DFT results

crystal & method & shortest interatomic distance across the interface [Å] & interface dipole [eV] \\
\hline
osmium(0001) [P6$_{3}$/mmc]/GST124(0001) [R$\bar{3}$m] interface & r2SCAN+rVV10 & 2.63 & 1.04 \\
C2/m TaSb2(10-1) on Pnma SrIn2O4(100) & r2SCAN+rVV10 & 1.82 & 0.11 \\